Computed values

Calculations on LiGe3P3 [Pmc21] with HSE06 hybrid DFT yield a calculated Eg^dir of 1.85 eV and a calculated energy gap including spin-orbit interaction of 1.48 eV. Calculations on CsTlFe2I8 [#147] with HSE06 hybrid DFT yield a calculated Eg^dir of 2.04 eV and a calculated energy gap including spin-orbit interaction of 1.85 eV. Calculations on KCoAsO4 [#148] with HSE06 hybrid DFT yield a calculated Eg^dir of 3.84 eV. With HSE06 hybrid DFT, we obtain for K6O(PO4)Cl [#216] a calculated Eg^dir of 3.31 eV and a calculated energy gap including spin-orbit interaction of 3.25 eV.